Simulation summary

* corundum (aluminum(III) oxide), N–N complex (N_O–N_O), charge +1, spin 1/2, about C1 symmetry, nucleus: Al with 5 O at 1.84 to 1.99 Å and 1 N at 1.93 Å, 1.93 Å from the atom with the most spin: DD-PBE0 on HSE06 geometries (remark: the sign means little, as η is near 1) quadrupole coupling constant C_Q(²⁷Al) -4.76 MHz